1. Ge1 O6 Si2 (C2/c), on the lattice of SnSi2O6: GLLB-SC (remark: doubtful) hole mass (harmonic mean over directions) 4.035 m_e
2. Hf1 O6 Pb2 Zr1 (Pmm2), -1% biaxial strain in the (001) plane: DFT-PBEsol (remark: doubtful) hole mass (harmonic mean over directions) 0.538 m_e
3. TiSiC2 (P3m1), -2.4% biaxial strain in the (0001) plane: DFT (LDA) hole mass (harmonic mean over directions) 0.536 m_e, energy relative to the unstrained cell 13.48 meV/atom, mean in-plane stress, positive in tension -8.325 GPa
4. Cd2 N4 W1 Zn1 (Pc), +1.5% biaxial strain in the (001) plane, other dimensions held: DFT-PBE hole mass (harmonic mean over directions) 1.314 m_e
5. K1 Mo1 S2 (P-1): DFT-PBE (remark: doubtful) hole mass (harmonic mean over directions) 2.414 m_e
6. rubidium aluminate (Fd-3m): DFT-PBE (remark: doubtful) hole mass (harmonic mean over directions) 1.750 m_e
7. Hf1 Mo1 O5 (Pmn21), -1.2% uniaxial strain along [010]: DFT-PBE (remark: doubtful) hole mass (harmonic mean over directions) 3.972 m_e
8. ordered LiCl0.2Br0.8 (I4/mmm): DFT-r2SCAN hole mass (harmonic mean over directions) 1.323 m_e
9. SZO (Amm2): DFT-PBE (remark: doubtful) hole mass (harmonic mean over directions) 1.390 m_e
10. Ge1 Li1 O5 Ta1 (C2/c), -1.2% uniaxial strain along [010]: DFT-PBE (remark: doubtful) hole mass (harmonic mean over directions) 3.711 m_e
11. ordered In0.8Al0.2N (C2/m), +2% biaxial strain in the (001) plane: DFT-PBEsol hole mass (harmonic mean over directions) 0.608 m_e, energy relative to the unstrained cell 9.365 meV/atom, mean in-plane stress, positive in tension 6.299 GPa
12. O2 Se1 Sn1 Ti1 (Pmm2): DFT-PBE hole mass (harmonic mean over directions) 0.349 m_e
13. In1 N6 Sc4 Y1 (C2/m): DFT-PBEsol hole mass (harmonic mean over directions) 0.464 m_e
14. cubic cadmium sulphide (F-43m): DFT (LDA) hole mass (harmonic mean over directions) 0.277 m_e; vs experiment: CdS (wurtzite, P63mc): hole mass = 0.8 m_e
15. lithium hexafluorozirconate (P-31m): SCAN (remark: doubtful) hole mass (harmonic mean over directions) 2.209 m_e
16. F4 K1 Mg1 Na1 (I4mm), -2.4% biaxial strain in the (001) plane: PBE+rVV10L (remark: doubtful) hole mass (harmonic mean over directions) 3.810 m_e
17. In2AlGaO6 (R3): DFT (LDA) hole mass (harmonic mean over directions) 1.732 m_e
18. Mo1 S7 Te1 W3, two-dimensional crystal, +1.2% biaxial strain in its plane: revTPSS hole mass (harmonic mean over directions) 2.059 m_e
19. Mg1 Te6 Zn5 (R3): DFT-PBE hole mass (harmonic mean over directions) 0.239 m_e
20. S5 Se1 Sn3 (P3m1), at 1 GPa: PBE+D3(BJ) hole mass (harmonic mean over directions) 0.610 m_e
21. NaLiH2 (P4/mmm), +2% biaxial strain in the (001) plane: DFT-PBEsol hole mass (harmonic mean over directions) 0.681 m_e, energy relative to the unstrained cell 1.223 meV/atom, mean in-plane stress, positive in tension 1.297 GPa
22. cubic LAO, +0.8% biaxial strain in the (001) plane: DFT-PBE (remark: doubtful) hole mass (harmonic mean over directions) 0.918 m_e
23. ZrO2 (P42/nmc), +1% uniaxial strain along [001]: DFT-PBEsol (remark: doubtful) hole mass (harmonic mean over directions) 1.221 m_e
24. Ge1 Hf1 N8 Si4 (I-4), +1.5% uniaxial strain along [001], other dimensions held: GFN1-xTB (tight binding) (remark: doubtful) hole mass (harmonic mean over directions) 6.537 m_e